In experiments on bulk Ta2Si (I4/mcm), the band gap is 0 eV (metallic, no gap). At the MS-PBEl level, the (100) face of orthorhombic Ta2Si (Pnma, orthorhombic) (16.8 Å slab) shows a computed VBM–CBM gap of 0.00 eV. At the GGA-PBEsol level, the (110) face of orthorhombic TiRu3P2 (Pmc21, orthorhombic) (9.8 Å slab) shows a computed VBM–CBM gap of 0.00 eV. At the HSE level, the (110) face of tetragonal Co2NiGa3 (P4/mmm, tetragonal) (7.9 Å slab) shows a computed VBM–CBM gap of 0.00 eV. At the GGA-PBEsol level, the (001) face of monoclinic FrAlPo2 (C2/c, monoclinic) (12.3 Å slab) shows a computed VBM–CBM gap of 1.52 eV. At the HSE level, the (010) face of orthorhombic Sr3Al2Si2 (Immm, orthorhombic) (7.1 Å slab) shows a computed VBM–CBM gap of 0.00 eV. At the HSE level, a slab model of the (110) surface of Ti4AlSb (~10 Å thick, indexed on the ordered crystal's axes) shows a computed VBM–CBM gap of 0.00 eV. According to HSE, rhombohedral YTi2Ni9 (R-3m, rhombohedral) has a computed VBM–CBM gap of 0.00 eV. According to HSEsol, tetragonal LuAgTe2 (P-421m, tetragonal) has a computed VBM–CBM gap of 1.39 eV. According to vdW-DF3-opt1, monoclinic Sc3SbSe2 (C2/c, monoclinic) has a computed VBM–CBM gap of 0.00 eV. According to HSE, the (001) surface of Ba2PbF6 (Immm) (6.4 Å film) has a computed VBM–CBM gap of 5.71 eV. At the BEEF-vdW level, the (101) face of tetragonal Pt2Ni3Al5 (P4/mmm, tetragonal) (8.7 Å slab) shows a computed VBM–CBM gap of 0.00 eV. At the DFT-LDA level, PdF4 (I41md) shows a computed VBM–CBM gap of 0.89 eV.